DFT results

CuAuTi2 (110) surface [P4mm], 4.5-Å-thick slab by PBE → DOS within ~0.2 eV of E_F 1.178 states/eV per atom